Simulation summary

At the r²SCAN+rVV10 with HSE06 band edges level, v_Zn in ordered Cd0.5Zn0.5Se [Pmn21] (Δμ at the growth limit of lowest defect ΔH_f) (remark: further charges may be stable) shows an E_f(q = +2, E_F = E_VBM) of 1.75 eV, an E_f(q = 0, E_F = E_VBM) of 2.11 eV, an E_f(q = -1, E_F = E_VBM) of 2.25 eV and an E_f(q = -2, E_F = E_VBM) of 3.05 eV.
According to HSE06 hybrid DFT, the Si_Ga–S_O complex in beta-Ga2O3 (remark: S_O–Si_Ga(+5) has rearranged away from the named sites; S_O–Si_Ga(+5) may not be converged; the host may rearrange around S_O–Si_Ga(+5)) has a total magnetization for charge state q = +5 of 0 μ_B.
At the r²SCAN with HSE06 band edges level, F on O's site in Li4Ta3NbO12 [R3] (site 9b at 0.05 0.7 0.36, in the growth that favours it most) (remark: further charges may be stable) shows an E_f(q = +1, E_F = E_VBM) of -3.41 eV.
According to r²SCAN with HSE06 band edges, Mg_Cu in wurtzite-kesterite Cu2ZnSiS4 (2a site, fractional coordinates 0, 0.15, 0, growth limit where the defect forms most readily) (remark: further charges may be stable) has a defect formation energy with E_F halfway between the VBM and CBM of 1.12 eV.
According to r²SCAN+U, a random alloy of Ni0.25Mg0.75O [Fm-3m] has a mean Ni–O NN distance of 2.10 angstrom and a mean Mg–O NN distance of 2.10 angstrom.
At the r2SCAN meta-GGA level, v_Al^× in FeCoAl12 [Amm2] (4c site (0.35, 0, 0.39), under Al-rich conditions) shows an E_f (unrelaxed) of 0.56 eV and a total moment difference (final − initial) of 0.0 μ_B.
At the r2SCAN meta-GGA level, the (0001) surface of Cs2HfF6 [P-3m1] (ending in Cs over 3 F) shows a direction-averaged surface stress (tensile positive) of 0.0 N/m.
At the r2SCAN meta-GGA level, a (011)-oriented surface of Ca3Pt4Si4 [Immm] (half a layer of Ca termination above Ca and Pt) shows a surface energy σ of 1.03 J m-2.
According to r2SCAN meta-GGA, a (010)-oriented surface of Zn2SiO5 [Imm2] (2 O termination above 2 Zn) has an energy of occupied surface states above the valence band maximum of 0.11 eV and a direction-averaged surface stress (tensile positive) of 0.5 N/m.
At the HSE06 hybrid DFT level, the O_i–P_Ge complex in zinc-blende Si0.5Ge0.5 [F-43m] (chemically ordered alloy) shows a pair binding energy (E_F at the VBM, isolated defects minus complex) of 0.32 eV, a pair binding energy (E_F at midgap, isolated defects minus complex) of 0.32 eV, a pair binding energy (E_F at the CBM, isolated defects minus complex) of 0.63 eV and a pair binding energy (neutral pair from neutral constituents, isolated defects minus complex) of 0.33 eV.
At the r²SCAN with HSE06 band edges level, Al on Zr's site in cubic BaZrO3 [Pm-3m] (remark: further charges may be stable) shows an unpaired-electron count n_unp at a net charge of +2 of 1, an unpaired-electron count n_unp at a net charge of 0 of 1 and an unpaired-electron count n_unp at a net charge of -1 of 0.00.
At the r2SCAN meta-GGA level, a chemically disordered alloy of Ti0.75Ir0.25O2 [Pbca] shows a mean absolute spin magnetic moment within Ir atomic spheres of 0.26 μ_B.